Within GGA-PBEsol, PbSn4Se5 in I4/mmm (+2.4% biaxial strain in the (001) plane, other dimensions held) is found to have a half-trace of the in-plane stress tensor (compression negative) of 3.178 GPa.